First-principles data

r2SCAN+SOC gives the (100) surface plane of USiS (space group P4/nmm) (film thickness 3.7 Å) a work function of 4.69 eV.